Calculated properties

crystal; theory; remark; result
tetragonal CoPt(100) on orthorhombic perovskite GdGaO3(100); r2SCAN+rVV10; this method failed a lab check: work of separation; work of separation (WoS) 1.71 J/m^2
Fd-3m Bi2Sn2O7(110) on I-42d CuGaS2(110); r2SCAN+rVV10; -; "work of separation (WoS) 0.687 J/m^2; shortest interatomic distance across the interface 1.86 angstrom; interface dipole potential step ΔV -0.896 eV"
cubic HfC(100) on orthorhombic CuSe2(010); r2SCAN+rVV10; -; "work of separation (WoS) 1.06 J/m^2; shortest interatomic distance across the interface 1.94 angstrom; contact potential V_c -1.02 eV"
Immm CsS(011) on P63mc ZnO(11-20); r2SCAN+rVV10; -; "work of separation (WoS) 0.661 J/m^2; shortest interatomic distance across the interface 2.41 angstrom; interface dipole potential step ΔV -2.47 eV"
orthorhombic NiSi(111) on monoclinic HfSe3(10-1), fit 2; r2SCAN+rVV10; this method failed a lab check: work of separation; work of separation (WoS) 1.46 J/m^2
CsCl-type VTc(111) on β-BiF3(100); r2SCAN+rVV10; this method failed a lab check: work of separation; work of separation (WoS) 2.43 J/m^2
orthorhombic SrZrO3(010) on cubic CaSe(100); r2SCAN+rVV10; -; "work of separation (WoS) 1.44 J/m^2; shortest interatomic distance across the interface 2.46 angstrom; interface dipole potential step ΔV -0.926 eV"
cubic PbSe(110) on TiO2(101) (I41/amd); r2SCAN+rVV10; -; "work of separation (WoS) 0.411 J/m^2; shortest interatomic distance across the interface 2.55 angstrom; interface dipole potential step ΔV -0.530 eV"
hexagonal CuI(10-10) on cubic InP(111)B; r2SCAN+rVV10; -; "work of separation (WoS) 0.788 J/m^2; shortest interatomic distance across the interface 2.21 angstrom; interface dipole potential step ΔV 0.562 eV"
hexagonal Zr(10-11) on tetragonal Ba2PbO4(001); r2SCAN+rVV10; this method failed a lab check: work of separation; work of separation (WoS) 5.02 J/m^2
face-centered cubic Pt(110) on orthorhombic BaSiN2(010); r2SCAN+rVV10; this method failed a lab check: work of separation; work of separation (WoS) 1.24 J/m^2
3C-Ag(100) on cubic ScPd3(100), fit 2; r2SCAN+rVV10; -; "work of separation (WoS) 3.17 J/m^2; shortest interatomic distance across the interface 2.81 angstrom; contact potential V_c -0.449 eV"
Im-3m Nb(111) on Fm-3m ZrO2(111), fit 2; r2SCAN+rVV10; this method failed a lab check: work of separation; work of separation (WoS) 1.64 J/m^2
tetragonal CuInS2(101) on loellingite FeAs2(001); r2SCAN+rVV10; -; "work of separation (WoS) 1.41 J/m^2; shortest interatomic distance across the interface 2.20 angstrom; interface dipole potential step ΔV 0.527 eV"
cubic RbI(110) on yellow TlI(001); r2SCAN+rVV10; -; "work of separation (WoS) 0.240 J/m^2; shortest interatomic distance across the interface 3.45 angstrom; interface dipole potential step ΔV -0.708 eV"
orthorhombic Si2N2O(010) on hexagonal BN(0001); r2SCAN+rVV10; -; "work of separation (WoS) 0.364 J/m^2; shortest interatomic distance across the interface 1.60 angstrom; interface dipole potential step ΔV 0.407 eV"
cubic TiN(100) on cubic VN(100), fit 2; r2SCAN+rVV10; -; "work of separation (WoS) 1.27 J/m^2; shortest interatomic distance across the interface 1.97 angstrom; contact potential V_c -0.881 eV"
body-centered cubic Li(110) on tetragonal V3B2(201), fit 2; r2SCAN+rVV10; -; "work of separation (WoS) 2.26 J/m^2; shortest interatomic distance across the interface 2.24 angstrom; contact potential V_c -1.37 eV"
Ag(111) on LiF(110); r2SCAN+rVV10; this method failed a lab check: a work of adhesion's change between two substrates; "interfacial cleavage energy 0.470 J/m^2; W_ad (capped at 2γ_metal) 0.469 J/m^2; contact angle 128 °"
tetragonal MnIr(110) on 4H-CdBr2(0001) [4H polytype]; r2SCAN+rVV10; this method failed a lab check: work of separation; work of separation (WoS) 0.419 J/m^2
wurtz-stannite AgCd2GaS4(010) on wurtzite-kesterite Ag2ZnSiS4(010); r2SCAN+rVV10; -; "work of separation (WoS) 0.907 J/m^2; shortest interatomic distance across the interface 2.31 angstrom; interface dipole potential step ΔV 0.152 eV"
R-3c Ga2O3(01-12) on Fm-3m HfO2(110); r2SCAN+rVV10; -; "work of separation (WoS) 2.12 J/m^2; shortest interatomic distance across the interface 1.88 angstrom; interface dipole potential step ΔV 0.839 eV"
Au(001) on Sr-terminated SrHfO3(101); r2SCAN+rVV10; this method failed a lab check: a work of adhesion's change between two substrates; "interfacial cleavage energy 0.920 J/m^2; W_ad (capped at 2γ_metal) 0.924 J/m^2; contact angle 110 °"
corundum-type Cr2O3(0001) on cubic MgS(100), fit 2; r2SCAN+rVV10; -; "work of separation (WoS) 0.719 J/m^2; shortest interatomic distance across the interface 2.14 angstrom; interface dipole potential step ΔV -1.32 eV"
W(110) on C-terminated Ti3AlC(111); r2SCAN+rVV10; -; "interfacial cleavage energy 5.66 J/m^2; W_ad (capped at 2γ_metal) 5.66 J/m^2; contact angle 63.4 °; separation between the metal and substrate slabs 1.24 angstrom"
Cmc21 BaZnF4(010) on Fm-3m PbSe(100); r2SCAN+rVV10; -; "work of separation (WoS) 0.506 J/m^2; shortest interatomic distance across the interface 2.54 angstrom; interface dipole potential step ΔV -0.411 eV"
cubic ZrN(100) on orthorhombic CaSO4(010); r2SCAN+rVV10; this method failed a lab check: work of separation; work of separation (WoS) 0.732 J/m^2
tetragonal Ta5Si3(110) on chalcopyrite CuInTe2(110); r2SCAN+rVV10; this method failed a lab check: work of separation; work of separation (WoS) 2.44 J/m^2
Pm-3m PrMg(111) on Pm-3m YB6(111); r2SCAN+rVV10; -; "work of separation (WoS) 2.34 J/m^2; shortest interatomic distance across the interface 2.72 angstrom; contact potential V_c -1.54 eV"
hexagonal MoS2(0001) on trigonal ZrSe2(0001); r2SCAN+rVV10; -; "work of separation (WoS) 0.279 J/m^2; shortest interatomic distance across the interface 3.35 angstrom; interface dipole potential step ΔV -0.0258 eV"
3C-Ag(100) on tetragonal ThOSe(001); r2SCAN+rVV10; this method failed a lab check: work of separation; work of separation (WoS) 0.781 J/m^2
orthorhombic FeSe2(101) on B1 MgO(100); r2SCAN+rVV10; -; "work of separation (WoS) 0.432 J/m^2; shortest interatomic distance across the interface 3.00 angstrom; interface dipole potential step ΔV 0.323 eV"